At the DFT-r2SCAN level, ZrFe6Ge6 (P6/mmm) shows a mass per unit volume of 7.92 g/cm^3, a formation energy with respect to competing phases of -15 meV/atom, an E_coh per atom of 4.59 eV atom⁻¹ and a density of states at the Fermi level of 0.19 per eV per atom.